| formula | method | remark | result |
|---|---|---|---|
| surface reaction CH<sub>2</sub>C(CH)N* + O* ⟶ CHC(CH)N* + OH* on the Mo(111) slab | harmonic transition-state theory on optB88-vdW//rev-vdW-DF2 | the same calculation in rev-vdW-DF2 missed its lab check on barriers | log10 of the forward rate constant in s⁻¹ (200 °C, per site at unit coverages) -2.6; log10 of the forward rate constant in s⁻¹ (300 °C, per site at unit coverages) 0.2; log10 of the forward rate constant in s⁻¹ (400 °C, per site at unit coverages) 2.1; log10 of the backward rate constant in s⁻¹ (300 °C, per site at unit coverages) 3.6 |
| surface reaction CH<sub>2</sub>NH_ads → CH<sub>2</sub>_ads + NH_ads over Ru(0001) | harmonic transition-state theory on rev-vdW-DF2 | this method missed its lab check on barriers | log10 of the forward rate constant in s⁻¹ (200 °C) 3.0; log10 of the forward rate constant in s⁻¹ (300 °C) 4.9; log10 of the forward rate constant in s⁻¹ (400 °C) 6.2; log10 of the backward rate constant in s⁻¹ (300 °C, per site at unit coverages) -3.9; log10 of the reaction probability per collision from the gas (300 °C) 0.0 |
| dissociation of adsorbed HF into adsorbed F and H on Rh(111) | harmonic transition-state theory on RPBE//rev-vdW-DF2 | - | log10 of the forward rate constant in s⁻¹ (200 °C) 4.5; log10 of the forward rate constant in s⁻¹ (300 °C) 5.8; log10 of the forward rate constant in s⁻¹ (400 °C) 6.7; log10 of the backward rate constant in s⁻¹ (300 °C, per site at unit coverages) 8.2; log10 of the reaction probability per collision from the gas (300 °C) -7.3 |
| surface reaction IrO(CH<sub>2</sub>CHCHCH<sub>2</sub>)_ads → IrO_ads + CH<sub>2</sub>CHCHCH<sub>2</sub>_ads over Ir(111) | harmonic transition-state theory on RPBE//rev-vdW-DF2 | - | log10 of the forward rate constant in s⁻¹ (200 °C) 7.6; log10 of the forward rate constant in s⁻¹ (300 °C) 8.5; log10 of the forward rate constant in s⁻¹ (400 °C) 9.1; log10 of the backward rate constant in s⁻¹ (300 °C, per site at unit coverages) 2.7 |